Computed values

r²SCAN+rVV10 gives a (001)-oriented VSi2O6 surface in C2/c (film 5.0 angstroms in thickness) an E_vac − E_VBM of 5.97 eV.
SOGGA predicts that a neutral V_Ti center in Ti2CdC MAX phase (supercell size: 32 atoms) has a DOS within ~0.4 eV of EF of 0.702 states/eV per atom.
HSE06 predicts that a (10-10)-oriented Ca3AuSn3Ge2 surface in P-62m (film 6.5 angstroms in thickness) has a DOS within ~0.2 eV of EF of 0.195 states/eV per atom.
HSE06 gives the (10-10) surface of TiMoSi in P-62m (11.9 Å film) (remark: doubtful: it includes the strain energy of another functional's geometry) a surface energy γ of 2.56 J m-2.
HSE06 gives HfWO4 in C2/m a theoretical VBM–CBM gap of 0.53 eV.
PBEsol predicts that Cu2HgSiSeSTe2 in Cm has a cell volume per atom of 23.8 A^3/atom.
OFR2 gives Na2CdGeO4 in I-4 an electron effective mass m* of 0.35 m0.
HSE06 predicts that the (11-20) surface of BaLaNO in R3m (5.7 Å film) has an average nearest-neighbour interatomic distance of 2.318 Å, a distance between the top and bottom atomic planes of the slab of 3.917 Å and a closest atom–atom distance of 2.124 Å.